thermal ALD of Cu on Cu(111) from Cu(P(CH3)3)Cp, then O2 (doses: 10 Pa for 2 s then 100 Pa for 10 s, with 5 s purges) was studied in a mean-field microkinetic model on rev-vdW-DF2 (worse than guessing on published processes) (remark: this model missed its lab check; the growth of metal is probably false, as such processes give oxides; the precursor already loosens a ligand as it lands; the model has no sink for the precursor's carbon, so any that stays limits growth; no sign that the precursor is stable; saturation is unsure, as dense layers rebuild the surface; rests on which adsorbates are assumed to crowd each other; the precursor may go on decomposing, so the real window may end far lower; the film may be impure), where its highest temperature of the ALD window, scanned from 50 to 400 °C equals 400 °C.